elementary step CHCCHO* + * → CHCCH* + O* on Cu(111) | harmonic transition-state theory on optB88-vdW//rev-vdW-DF2 (remark: the same calculation in rev-vdW-DF2 missed its lab check on barriers) | log10 of the forward rate constant in s⁻¹ (200 °C): -4.2 | log10 of the forward rate constant in s⁻¹ (300 °C): -1.2 | log10 of the forward rate constant in s⁻¹ (400 °C): 1.0 | log10 of the backward rate constant in s⁻¹ (300 °C, per site at unit coverages): 5.2 | log10 of the reaction probability per collision from the gas (300 °C): -5.2